According to ωB97X-D3(BJ), the precursor complex for gas-phase oxidative addition, Rh(Me-amd)(CO)2 + HF → RhH(Me-amd)F(CO)2 (singlet; Me-amd: N,N'-dimethylacetamidinate) has a r_F–H (bond cleaved in the reaction) of 0.96 Å, a Mayer bond order for the fluorine–hydrogen bond that undergoes cleavage in the reaction of 0.90, a d(Rh–F) for the bond formed by the reaction of 3.56 Å, a Mayer bond order for the rhodium–fluorine bond established in the course of the reaction of 0.03, a d(Rh–H) for the bond formed by the reaction of 2.79 Å and a Mayer bond order for the rhodium–hydrogen bond established in the course of the reaction of 0.00. At the ωB97X-D3(BJ) level, the transition state of the gas-phase oxidative addition WCp2 + HF → WHCp2F (on the triplet surface) shows a bond-breaking F···H distance of 1.49 Å, a bond order (Mayer) of the F–H bond undergoing cleavage of 0.21, a r_W–F (forming bond) of 2.65 Å, a W–F Mayer bond order (forming bond) of 0.31, a r_W–H (forming bond) of 1.73 Å and a W–H Mayer bond order (forming bond) of 0.64.